{"formula": "monoclinic SnSi3Ge4", "sg": "Cm", "case": "+1.6% biaxial strain parallel to (001), zero out-of-plane strain", "xc": "r²SCAN", "energy relative to the unstrained cell [meV/atom]": 6.914, "mean in-plane stress, positive in tension [GPa]": 2.904}
{"formula": "triclinic TiGeSi2N4O2", "sg": "P1", "case": "+1.2% uniaxial deformation along [010]", "xc": "GGA-PBEsol", "energy relative to the unstrained cell [meV/atom]": 0.918, "uniaxial stress, positive in tension [GPa]": 1.890}
{"formula": "monoclinic PdNiGeSi", "sg": "P21/m", "case": "biaxial ε_∥ = +3%, (001) plane", "xc": "CHGNet 0.3.0 (machine-learned potential)", "energy relative to the unstrained cell [meV/atom]": 4.479, "mean in-plane stress, positive in tension [GPa]": 1.399}
{"formula": "monoclinic GeHf2O6", "sg": "C2", "case": "biaxial ε_∥ = +1.2%, (100) plane", "xc": "SevenNet-l3i5 (machine-learned potential)", "energy relative to the unstrained cell [meV/atom]": 0.812, "mean in-plane stress, positive in tension [GPa]": 0.462}
{"formula": "monoclinic SnGeSSe3", "sg": "Pm", "case": "biaxial ε_∥ = +1.6%, (001) plane", "xc": "PET-MAD-S 1.6+D3(BJ) (machine-learned potential)", "energy relative to the unstrained cell [meV/atom]": 5.307, "mean in-plane stress, positive in tension [GPa]": 2.181}
{"formula": "monoclinic ScIn3N4", "sg": "Cm", "case": "+2.4% biaxial strain parallel to (001), zero out-of-plane strain", "xc": "PET-OMat-S+D3(BJ) (machine-learned potential)", "energy relative to the unstrained cell [meV/atom]": 15.45, "mean in-plane stress, positive in tension [GPa]": 6.329}
{"formula": "monoclinic Co8Si3Ge", "sg": "Pm", "case": "-3% uniaxial deformation along [010]", "xc": "MACE-MPA-0 (machine-learned potential)", "energy relative to the unstrained cell [meV/atom]": 7.475, "uniaxial stress, positive in tension [GPa]": -7.174}
{"formula": "hexagonal TiO2", "sg": "P6222", "case": "+4.5% shear deformation between [1-100] and [11-20]", "xc": "GGA-PBEsol", "energy relative to the unstrained cell [meV/atom]": 2.412, "shear stress [GPa]": 0.875}
{"formula": "tetragonal PbSnO2", "sg": "P4mm", "case": "biaxial ε_∥ = +2.4%, (001) plane", "xc": "LDA", "energy relative to the unstrained cell [meV/atom]": 9.378, "mean in-plane stress, positive in tension [GPa]": 3.561}
{"formula": "orthorhombic AuCuSn2", "sg": "Imm2", "case": "+2% biaxial strain parallel to (010), zero out-of-plane strain", "xc": "SevenNet-0 (machine-learned potential)", "energy relative to the unstrained cell [meV/atom]": 7.741, "mean in-plane stress, positive in tension [GPa]": 2.720}
{"formula": "trigonal Li3LaBi2", "sg": "P-3m1", "case": "biaxial ε_∥ = -2%, (0001) plane", "xc": "PBE+D3(BJ)", "energy relative to the unstrained cell [meV/atom]": 5.731, "mean in-plane stress, positive in tension [GPa]": -2.006}
{"formula": "orthorhombic Sb2Se3", "sg": "Pnma", "case": "-2.25% biaxial strain in the (100) plane, other dimensions held", "xc": "r2SCAN+D3(BJ)", "energy relative to the unstrained cell [meV/atom]": 8.590, "mean in-plane stress, positive in tension [GPa]": -2.300}